DFT results

PET-OMat-S (machine-learned potential) gives AgCuAu2Sn2 (#71) ([100] axis strained uniaxially by +1%) an energy relative to the unstrained cell of 0.267 meV/atom and a uniaxial stress, positive in tension of 0.459 GPa.
r²SCAN gives 2H-ZnSe ([11-20] axis strained uniaxially by -1.5%) a hole mass (harmonic mean over directions) of 0.347 m_e, an energy relative to the unstrained cell of 1.324 meV/atom and a uniaxial stress, positive in tension of -1.249 GPa. Measurements on unstrained ZnSe (phase not stated) find a hole mass of 0.6 m_e (300 K, zincblende and wurtzite not distinguished).
r²SCAN predicts that SrPd5Ga2 (Immm) (+2.4% biaxial strain in the (100) plane) has a longest distance from Sr to its first shell of neighbours of 3.923 Å and a strain normal to the (100) plane of -2.687 %.
r²SCAN gives rock-salt SrO (#225) a shear modulus (Hill average) of 59.95 GPa, a Young's modulus (Hill average) of 148.2 GPa, an elastic constant C11 of 185.0 GPa, an elastic constant C12 of 47.93 GPa and an elastic constant C44 of 54.81 GPa. As measured, SrO (Fm-3m) has a shear modulus of 60.7 GPa (240 K, Hill average of single-crystal elastic constants), a Young's modulus of 143 GPa (cubic, polycrystal, 293 K), a C11 of 168.2 GPa (single crystal, 240 K), a C12 of 45 GPa and a C44 of 59 GPa (cubic, single crystal, 300 K).